Computed values

1. K3CuC4N4 (No. 161): PET-OMat-S (machine-learned potential) average volume per atom 20.1 Å^3/atom
2. GeSbTe3 (No. 11), 2 GPa: MVS (remark: doubtful) N(E) within ~0.2 eV of EF 0.469 states/eV per atom